- solid In(C6H14NS)2Cl (C6H14NS has SMILES CN(C)CC(C)(C)[S-]), molecular crystal, space group P212121, 4 formula units per primitive cell: rev-vdW-DF2 shortest In···C contact between neighbouring molecules 4.31 Å